First-principles data

Within PET-OMAD-S (machine-learned potential), tetragonal ZrY2P3 (I4/mmm, tetragonal) is found to have a shear modulus (Hill average) of 61.08 GPa, a Young's modulus (Hill average) of 151.2 GPa, an elastic constant C11 of 173.6 GPa, an elastic constant C12 of 99.66 GPa, an elastic constant C13 of 16.26 GPa and an elastic constant C33 of 251.8 GPa.